DFT results

Compound; System; Functional; La-O distance to the leaving ligand in the reactant [Å]; Total Wiberg-Mayer bond order to the leaving ligand; Bader charge on the leaving ligand in the reactant [e]; Electronic dissociation energy to unrelaxed fragments [kJ/mol]
gas-phase reaction La(acac)3 → La(acac)2 + acac; acac: acetylacetonato; PBE0-D3(BJ); 2.400; 0.92; -0.78; 592